Calculated properties

At the r²SCAN+rVV10 and r²SCAN level, BaCa2P2 (space group P-3m1) shows a wavenumber of the most intense infrared band of 250 cm^-1, an IIR of the strongest band of 1485 km/mol, a sum of infrared (IR) band intensities of 2490 km/mol and a maximum polar LO phonon wavenumber of 324 cm^-1.
At the r²SCAN+rVV10 and r²SCAN level, KLi2O3H3 (space group #11) shows a wavenumber of the most intense infrared band of 3553 cm^-1, an IIR of the strongest band of 830 km/mol, a sum of infrared (IR) band intensities of 3933 km/mol and a maximum polar LO phonon wavenumber of 3746 cm^-1.
According to r2SCAN, WNa6P4 (space group #186) has a wavenumber of the most intense infrared band of 399 cm^-1, an IIR of the strongest band of 902 km/mol, a sum of infrared (IR) band intensities of 3019 km/mol and a maximum polar LO phonon wavenumber of 434 cm^-1.
According to r2SCAN, CaH2F4 (space group #70) has a wavenumber of the most intense infrared band of 1406 cm^-1, an IIR of the strongest band of 5819 km/mol, a sum of infrared (IR) band intensities of 11062 km/mol and a maximum polar LO phonon wavenumber of 2002 cm^-1.
According to r2SCAN, AgZnVO4 (space group I-4) has a wavenumber of the most intense infrared band of 788 cm^-1, an IIR of the strongest band of 2258 km/mol, a sum of infrared (IR) band intensities of 4850 km/mol and a maximum polar LO phonon wavenumber of 897 cm^-1.
At the r²SCAN+U and HSE06 level, WCaF5 (space group #15) shows a wavenumber of the most intense infrared band of 490 cm^-1, an IIR of the strongest band of 690 km/mol, a sum of infrared (IR) band intensities of 1997 km/mol and a maximum polar LO phonon wavenumber of 625 cm^-1.
According to r2SCAN, Ca3SeO6 (space group #148) has a wavenumber of the most intense infrared band of 458 cm^-1, an IIR of the strongest band of 2507 km/mol, a sum of infrared (IR) band intensities of 6805 km/mol and a maximum polar LO phonon wavenumber of 697 cm^-1.
At the r²SCAN+rVV10 and r²SCAN level, MoSe2 (space group #187) shows a wavenumber of the most intense infrared band of 288 cm^-1, an IIR of the strongest band of 84.2 km/mol, a sum of infrared (IR) band intensities of 87.5 km/mol and a maximum polar LO phonon wavenumber of 355 cm^-1.
At the r²SCAN+rVV10 and r²SCAN level, InOBr (space group Pmmn) shows a wavenumber of the most intense infrared band of 484 cm^-1, an IIR of the strongest band of 511 km/mol, a sum of infrared (IR) band intensities of 1210 km/mol and a maximum polar LO phonon wavenumber of 592 cm^-1.
At the r²SCAN+rVV10 and r²SCAN level, Mo2Ta2O11 (space group #166) shows a wavenumber of the most intense infrared band of 631 cm^-1, an IIR of the strongest band of 9480 km/mol, a sum of infrared (IR) band intensities of 27253 km/mol and a maximum polar LO phonon wavenumber of 1061 cm^-1.
According to r²SCAN+U and HSE06, VZnCaF6 (space group #163) has a wavenumber of the most intense infrared band of 374 cm^-1, an IIR of the strongest band of 701 km/mol, a sum of infrared (IR) band intensities of 2117 km/mol and a maximum polar LO phonon wavenumber of 520 cm^-1.
According to r²SCAN+rVV10 and r²SCAN, BiSbTe3 (space group #10) has a wavenumber of the most intense infrared band of 63 cm^-1, an IIR of the strongest band of 1432 km/mol, a sum of infrared (IR) band intensities of 3323 km/mol and a maximum polar LO phonon wavenumber of 155 cm^-1.
According to r²SCAN+rVV10 and r²SCAN, CdPb2O2Cl2 (space group #12) has a wavenumber of the most intense infrared band of 287 cm^-1, an IIR of the strongest band of 960 km/mol, a sum of infrared (IR) band intensities of 3058 km/mol and a maximum polar LO phonon wavenumber of 522 cm^-1.
According to r²SCAN and HSE06, GaMnNd3S7 (space group #173) has a wavenumber of the most intense infrared band of 201 cm^-1, an IIR of the strongest band of 1366 km/mol, a sum of infrared (IR) band intensities of 5763 km/mol and a maximum polar LO phonon wavenumber of 396 cm^-1.
According to r²SCAN+U and HSE06, FeKF4 (space group #63) has a wavenumber of the most intense infrared band of 543 cm^-1, an IIR of the strongest band of 386 km/mol, a sum of infrared (IR) band intensities of 1814 km/mol and a maximum polar LO phonon wavenumber of 635 cm^-1.
According to r2SCAN, karrooite (MgTi2O5) (space group Cmcm) has a wavenumber of the most intense infrared band of 421 cm^-1, an IIR of the strongest band of 3461 km/mol, a sum of infrared (IR) band intensities of 11537 km/mol and a maximum polar LO phonon wavenumber of 904 cm^-1.
According to r²SCAN+U and HSE06, Ni2O7S (space group #31) has a wavenumber of the most intense infrared band of 1131 cm^-1, an IIR of the strongest band of 1106 km/mol, a sum of infrared (IR) band intensities of 5030 km/mol and a maximum polar LO phonon wavenumber of 1224 cm^-1.
According to r2SCAN, MgGeO3 ilmenite has a wavenumber of the most intense infrared band of 511 cm^-1, an IIR of the strongest band of 1123 km/mol, a sum of infrared (IR) band intensities of 3370 km/mol and a maximum polar LO phonon wavenumber of 758 cm^-1.
According to r²SCAN+rVV10 and r²SCAN, PdK2P2 (space group #63) has a wavenumber of the most intense infrared band of 454 cm^-1, an IIR of the strongest band of 186 km/mol, a sum of infrared (IR) band intensities of 654 km/mol and a maximum polar LO phonon wavenumber of 468 cm^-1.
At the r2SCAN level, ZrSmF7 (space group #4) shows a wavenumber of the most intense infrared band of 493 cm^-1, an IIR of the strongest band of 778 km/mol, a sum of infrared (IR) band intensities of 3537 km/mol and a maximum polar LO phonon wavenumber of 635 cm^-1.
According to r²SCAN+rVV10 and r²SCAN, PtRb2Se2 (space group #71) has a wavenumber of the most intense infrared band of 215 cm^-1, an IIR of the strongest band of 137 km/mol, a sum of infrared (IR) band intensities of 308 km/mol and a maximum polar LO phonon wavenumber of 230 cm^-1.
According to r²SCAN+rVV10 and r²SCAN, CdMgSe2 (space group #160) has a wavenumber of the most intense infrared band of 273 cm^-1, an IIR of the strongest band of 375 km/mol, a sum of infrared (IR) band intensities of 879 km/mol and a maximum polar LO phonon wavenumber of 322 cm^-1.
At the r2SCAN level, yavapaiite-type BaSnP2O8 shows a wavenumber of the most intense infrared band of 965 cm^-1, an IIR of the strongest band of 2356 km/mol, a sum of infrared (IR) band intensities of 8480 km/mol and a maximum polar LO phonon wavenumber of 1202 cm^-1.
According to r2SCAN, Ca4GeP4 (space group P42/nmc) has a wavenumber of the most intense infrared band of 230 cm^-1, an IIR of the strongest band of 1845 km/mol, a sum of infrared (IR) band intensities of 5367 km/mol and a maximum polar LO phonon wavenumber of 375 cm^-1.